crystal  space group  functional  result
triclinic Br8K2RbSb  P-1  r2SCAN+rVV10  K quadrupolar coupling constant CQ (absolute value) 2.19 MHz; K NQR frequency ν_NQR (highest line) 1.19 MHz; Vzz(Sb) -6.80 ×10²¹ V/m²; (Vxx − Vyy)/Vzz at the Sb site 0.99; Sb quadrupolar coupling constant CQ (absolute value) 89.2 MHz; Sb NQR frequency ν_NQR (highest line) 23.6 MHz
tetragonal Ca4La2O2Sb3  I4/mmm  r2SCAN+rVV10  La quadrupolar coupling constant CQ (absolute value) 58.4 MHz; La NQR frequency ν_NQR (highest line) 12.5 MHz; Vzz(O) -1.31 ×10²¹ V/m²; (Vxx − Vyy)/Vzz at the O site 0.00; O quadrupolar coupling constant CQ (absolute value) 0.813 MHz; O NQR frequency ν_NQR (highest line) 0.244 MHz
VO  Pmmn  r2SCAN+U  O quadrupolar coupling constant CQ (absolute value) 0.261 MHz; O NQR frequency ν_NQR (highest line) 0.072 MHz
orthorhombic CuGa4PdSc2  Amm2  r2SCAN  Cu quadrupolar coupling constant CQ (absolute value) 10.0 MHz; Cu NQR frequency ν_NQR (highest line) 5.02 MHz
rhombohedral AuHfN  R-3m  r2SCAN  N quadrupolar coupling constant CQ (absolute value) 0.161 MHz; N NQR frequency ν_NQR (highest line) 0.121 MHz
hexagonal Mo2Sc3Si3  P63/mcm  r2SCAN  Mo quadrupolar coupling constant CQ (absolute value) 3.97 MHz; Mo NQR frequency ν_NQR (highest line) 1.19 MHz; Vzz(Si) 3.37 ×10²¹ V/m²; (Vxx − Vyy)/Vzz at the Si site 0.03
Cs2BaPb2Se4  C2/m  r2SCAN+rVV10  Ba quadrupolar coupling constant CQ (absolute value) 30.5 MHz; Ba NQR frequency ν_NQR (highest line) 15.3 MHz; Vzz(Pb) -20.1 ×10²¹ V/m²; (Vxx − Vyy)/Vzz at the Pb site 0.12
rhombohedral GaI6NaPb2  R3  r2SCAN+rVV10  Ga quadrupolar coupling constant CQ (absolute value) 0.243 MHz; Ga NQR frequency ν_NQR (highest line) 0.122 MHz
orthorhombic bismuth tantalate (BiTaO4)  Pnc2  r2SCAN  Ta quadrupolar coupling constant CQ (absolute value) 2295 MHz; Ta NQR frequency ν_NQR (highest line) 467 MHz
rhombohedral Cr9O2S22Sr6  R-3  r2SCAN  O quadrupolar coupling constant CQ (absolute value) 1.29 MHz; O NQR frequency ν_NQR (highest line) 0.388 MHz
tetragonal As3Ni4Sr  P4/mmm  r2SCAN  Ni quadrupolar coupling constant CQ (absolute value) 4.77 MHz; Ni NQR frequency ν_NQR (highest line) 2.48 MHz
rhombohedral AlBaGa4Mg2  R-3m  r2SCAN  Mg quadrupolar coupling constant CQ (absolute value) 1.72 MHz; Mg NQR frequency ν_NQR (highest line) 0.516 MHz; Vzz(Al) -2.67 ×10²¹ V/m²; (Vxx − Vyy)/Vzz at the Al site 0.00; Al quadrupolar coupling constant CQ (absolute value) 9.46 MHz; Al NQR frequency ν_NQR (highest line) 2.84 MHz
rhombohedral I6O18PdRb2  R-3  r2SCAN  I quadrupolar coupling constant CQ (absolute value) 913 MHz; I NQR frequency ν_NQR (highest line) 269 MHz
tetragonal Ca2InLaO  P4/mmm  r2SCAN  La quadrupolar coupling constant CQ (absolute value) 20.3 MHz; La NQR frequency ν_NQR (highest line) 4.35 MHz; Vzz(In) 2.94 ×10²¹ V/m²; (Vxx − Vyy)/Vzz at the In site 0.00; In quadrupolar coupling constant CQ (absolute value) 54.9 MHz; In NQR frequency ν_NQR (highest line) 9.15 MHz
SrPtNpO6  P-31c  r2SCAN  O quadrupolar coupling constant CQ (absolute value) 6.70 MHz; O NQR frequency ν_NQR (highest line) 1.95 MHz
C15H14InNOS  P-1  r2SCAN+rVV10  In quadrupolar coupling constant CQ (absolute value) 776 MHz; In NQR frequency ν_NQR (highest line) 128 MHz; Vzz(O) 14.0 ×10²¹ V/m²; (Vxx − Vyy)/Vzz at the O site 0.25; O quadrupolar coupling constant CQ (absolute value) 8.66 MHz; O NQR frequency ν_NQR (highest line) 2.57 MHz
monoclinic CsIO8S2  C2/m  r2SCAN  S quadrupolar coupling constant CQ (absolute value) 9.39 MHz; S NQR frequency ν_NQR (highest line) 4.84 MHz; Vzz(I) -217 ×10²¹ V/m²; (Vxx − Vyy)/Vzz at the I site 0.08; I quadrupolar coupling constant CQ (absolute value) 3611 MHz; I NQR frequency ν_NQR (highest line) 1082 MHz
tetragonal PdPt9Sc2  P4/mmm  r2SCAN  Pd quadrupolar coupling constant CQ (absolute value) 49.3 MHz; Pd NQR frequency ν_NQR (highest line) 14.8 MHz
NaIn2WF8  C2/m  r2SCAN+U  In quadrupolar coupling constant CQ (absolute value) 304 MHz; In NQR frequency ν_NQR (highest line) 50.7 MHz; Vzz(W) -10.0 ×10²¹ V/m²; (Vxx − Vyy)/Vzz at the W site 0.84
hexagonal CaCo4LaSi2  P-6m2  r2SCAN  La quadrupolar coupling constant CQ (absolute value) 98.9 MHz; La NQR frequency ν_NQR (highest line) 21.2 MHz; Vzz(Si) 5.35 ×10²¹ V/m²; (Vxx − Vyy)/Vzz at the Si site 0.00
trigonal As2LaO8Sc  P-3m1  r2SCAN  Sc quadrupolar coupling constant CQ (absolute value) 15.3 MHz; Sc NQR frequency ν_NQR (highest line) 3.28 MHz; Vzz(As) -5.13 ×10²¹ V/m²; (Vxx − Vyy)/Vzz at the As site 0.00; As quadrupolar coupling constant CQ (absolute value) 38.6 MHz; As NQR frequency ν_NQR (highest line) 19.3 MHz
Y4AlSbS9  Aea2  r2SCAN  Sb quadrupolar coupling constant CQ (absolute value) 338 MHz; Sb NQR frequency ν_NQR (highest line) 94.8 MHz
monoclinic CaCl5GeK  C2/c  r2SCAN+rVV10  Ca quadrupolar coupling constant CQ (absolute value) 2.23 MHz; Ca NQR frequency ν_NQR (highest line) 0.465 MHz; Vzz(Ge) -5.21 ×10²¹ V/m²; (Vxx − Vyy)/Vzz at the Ge site 0.05; Ge quadrupolar coupling constant CQ (absolute value) 24.7 MHz; Ge NQR frequency ν_NQR (highest line) 4.12 MHz
orthorhombic Mg14MnNiO16  Pmmm  r2SCAN+U  Mn quadrupolar coupling constant CQ (absolute value) 16.4 MHz; Mn NQR frequency ν_NQR (highest line) 4.74 MHz